When GeSi2 (P21/m) is calculated with DFT-r2SCAN, the ΔH_f is 0.01 eV/atom.
We ran DFT-PBEsol on Al substituting for Ga (site 3 of 3) in a sheet of InGa3Se4 (on 1 of 12 sublattice sites) and found that its substitution energy E_sub is -0.33 eV.
We ran DFT-PBEsol on a neutral La vacancy in CaLa2O4 (Fd-3m) (periodic cell with 28 atoms) and found that its mean radial shift ⟨Δr⟩ of the defect's first neighbours (negative if inward) is 0.432 angstrom and its largest displacement magnitude among host-lattice atoms is 0.620 angstrom.
We ran DFT-r2SCAN on Sc substituting for Ta in TaW4Mo (P21/m) (on 1 of 4 sublattice sites) and found that its electronic density of states near the Fermi level (within about 0.4 eV) is 0.435 states/eV per atom.
We ran DFT-r2SCAN on Mg4IrRhSn2 (P-6m2) and found that its a is 4.535 angstrom and its cell length c is 8.616 angstrom.
We ran DFT-HSE06 on Na substituting for Sr in BaSrSnO4 (Cmcm) (on 1 of 6 sublattice sites) and found that its calculated maximum gap around the Fermi energy is 3.983 eV, its calculated HOMO-LUMO gap is 0.091 eV, its total magnetization of the cell is 1 Bohr magnetons and its highest spin magnetic moment among all atomic sites is 0.143 Bohr magnetons.
We ran DFT-r2SCAN on Ca3AuSn3Ge2 (P31m) and found that its electronic density of states near the Fermi level (within about 0.4 eV) is 0.374 states/eV per atom.
When a neutral Li vacancy (3-fold site) in Li2MgCoF6 (R3) (40-atom supercell, referenced to the pure elements) is calculated with DFT-r2SCAN (remark: doubtful), the E_f is 4.18 eV.